Computed values

Formula & Symmetry & Case & Method & Remark & max. power factor/τ (T = 300 K) [×10¹⁰ W/(m K² s)] & max. power factor/τ (T = 600 K) [×10¹⁰ W/(m K² s)] & max. power factor/τ (T = 900 K) [×10¹⁰ W/(m K² s)] \\
\hline
KNaNdTaO5 & P4/nmm & electrons & r2SCAN+SOC & - & 4.3 & 11 & 18 \\
potassium hexafluorohafnate (K₂HfF₆) & C2/c, #15 & positive charge carriers (holes) & HSE06+SOC & The holes are so heavy that they may hop rather than move in bands, which the calculation assumes & 8.0 & 5.9 & 4.6 \\
AgCd2AlS4 & I-42m & holes & HSE06+SOC & - & 31 & 45 & 51 \\
strontium tin selenide (SrSnSe₂) & Cm, #8 & positive charge carriers (holes) & HSE06+SOC & - & 9.9 & 30 & 52 \\
calcium bismuth palladium oxide (CaBi₂PdO₆) & R3, #146 & positive charge carriers (holes) & r2SCAN+SOC & The undoped crystal's own electrons and holes change the coefficient by 10 μV/K or more up to 10¹⁸ per cm³ at 900 K, and the second set's often at heavier doping and lower temperature too. Those values hang on the gap, and on giving electrons and holes the same relaxation time. r2SCAN usually makes a gap too narrow. HSE06 gives these bands a gap of 2.23 eV & 7.1 & 15 & 19 \\
calcium magnesium antimonide (CaMg₂Sb₂) & P-3m1, #164 & positive charge carriers (holes) & HSE06+SOC & - & 3.5 & 11 & 21 \\
CaHfSiO5 & C2/c & holes & HSE06+SOC & - & 29 & 35 & 38 \\
Bi2Si3O9 & P63/m & electrons & r2SCAN+SOC & - & 5.7 & 12 & 14 \\